DFT results

| Formula | System | Method | Remark | Result |
|---|---|---|---|---|
| loss of one H atom from adsorbed N2H4 to the Rh(111) surface, leaving NH2NH* and H*, at a NH precoverage of 7.9 per nm² | 1.01 nm² cell | optB88-vdW//rev-vdW-DF2 | the same calculation in rev-vdW-DF2 missed its lab check on clean surfaces' barriers; the layer rearranges into a higher form than its reference, and a lower one may exist | forward barrier Ea,fwd, referenced to the adsorbed reactant 1.29 eV; transition-state energy relative to the separately adsorbed products 0.46 eV; transition-state energy relative to the gas-phase reactant 0.75 eV; change in transition-state energy from the clean surface, with both energies relative to the gas 1.41 eV |
| reaction MoCp(CO)2* → MoCp(CO)* + CO* on Mo(111) | - | rev-vdW-DF2 | this method missed its lab check; the saddle has no imaginary mode on a rigid slab | forward barrier Ea,fwd, referenced to the adsorbed reactant 0.30 eV |
| cyclo[CCCHCHCH](ads) → CCHCHCHC(ads) on the Si-terminated (110) surface of Mo3Si | - | r2SCAN+rVV10//rev-vdW-DF2 | the same calculation in rev-vdW-DF2 missed its lab check | forward barrier Ea,fwd, referenced to the adsorbed reactant 1.19 eV |
| reaction Al(CH3)2Cl* → Al(CH3)2* + Cl* on Al-terminated θ-CuAl2(001) precovered with 6.8 CH3 per nm² | 1.46 nm² cell | RPBE//rev-vdW-DF2 | the surface itself rearranges; the layer rearranges into a higher form than its reference, and a lower one may exist; the saddle is mainly another motion than the bond's breaking; the reactant is unbound in this method, so this means little | forward barrier Ea,fwd, referenced to the adsorbed reactant 2.09 eV |
| decomposition of surface-bound C2H6 to 2 surface-bound CH3 fragments on aluminum/rhodium-terminated RhAl(110) | - | RPBE//rev-vdW-DF2 | the reactant is unbound in this method, so this means little | forward barrier Ea,fwd, referenced to the adsorbed reactant 2.78 eV |
| the reaction CH3CH(CH2)NC(CH2)NC(CH3)CH3* → CH3CH(CH2)NC(CH2)N* + CH3CCH3* on Ni/Si-terminated NiSi(111) | - | r2SCAN+rVV10//rev-vdW-DF2 | the same calculation in rev-vdW-DF2 missed its lab check; the surface itself rearranges | forward barrier Ea,fwd, referenced to the adsorbed reactant 1.08 eV |
| the reaction CH3N(CH)CH2CH2N(CH2)CH3* → CH3N(C)CH2CH2N(CH2)CH3* + H* on Al/Co-terminated CoAl(110) | - | r2SCAN+rVV10//rev-vdW-DF2 | the same calculation in rev-vdW-DF2 missed its lab check; the slab's lower magnetic state isn't used | forward barrier Ea,fwd, referenced to the adsorbed reactant 0.29 eV |
| the reaction Ti(HCl)NCl2* → TiNCl2* + HCl* on N/Ti-terminated TiN(100) | - | r2SCAN+rVV10//rev-vdW-DF2 | the same calculation in rev-vdW-DF2 missed its lab check; a bond is so stretched that an adsorbate may be little more than its pieces; freeing the products takes more than this barrier; a reactant or product has no intact minimum | forward barrier Ea,fwd, referenced to the adsorbed reactant 0.09 eV |
| the reaction ScCpCl* → ScCl* + (Cp)* on Sc/Si-terminated ScSi(010) (axes c < a < b) | - | rev-vdW-DF2 | this method missed its lab check; the program warned about an electronic state; a much lower path may exist | forward barrier Ea,fwd, referenced to the adsorbed reactant 1.55 eV |
| reaction Rh(acac)2* → Rh(acac)* + acac* on Si-terminated MnP-type RhSi(011) (axes b < a < c) | acac: acetylacetonate | RPBE//rev-vdW-DF2 | - | forward barrier Ea,fwd, referenced to the adsorbed reactant 0.34 eV |
| CH3CHCH2(ads) → CH3CHCH(ads) + H(ads) on Si-terminated TaSi2(10-12) | - | optB88-vdW//rev-vdW-DF2 | the same calculation in rev-vdW-DF2 missed its lab check | forward barrier Ea,fwd, referenced to the adsorbed reactant 0.76 eV; transition-state energy relative to the gas-phase reactant -0.23 eV |
| CH3CH2CH2CH3(a) → CH3CH2CH2CH2(a) + H(a) on the Pt(111) facet | - | r2SCAN+rVV10//rev-vdW-DF2 | the same calculation in rev-vdW-DF2 missed its lab check | forward barrier Ea,fwd, referenced to the adsorbed reactant 0.60 eV; transition-state energy relative to the gas-phase reactant -0.13 eV |
| elementary step SiF2CH3* → CH3* + SiF2* on CoSi(100) with mixed Co/Si termination | - | optB88-vdW//rev-vdW-DF2 | the same calculation in rev-vdW-DF2 missed its lab check | forward barrier Ea,fwd, referenced to the adsorbed reactant 0.84 eV |
| the reaction NH2N* → NHN* + H* on Mo/N-terminated β-Mo2N(001) | - | rev-vdW-DF2 | this method missed its lab check | forward barrier Ea,fwd, referenced to the adsorbed reactant 0.76 eV |
| the reaction SiF3I* → SiF3* + I* on Si-terminated CoSi2(111) | - | rev-vdW-DF2 | this method missed its lab check | forward barrier Ea,fwd, referenced to the adsorbed reactant 0.44 eV; transition-state energy relative to the gas-phase reactant 0.12 eV |
| AlH2(a) → AlH(a) + H(a) on the Cu(111) facet | - | rev-vdW-DF2 | this method missed its lab check | forward barrier Ea,fwd, referenced to the adsorbed reactant 0.06 eV |